Calculated properties

crystal; symmetry; method; theoretical largest eigenvalue gap in the neighborhood of the Fermi level [eV]; theoretical gap between the highest occupied and lowest unoccupied levels [eV]
Al3 Ga1 N3 P1; Cm, No. 8; HSE; 0.659; 0.659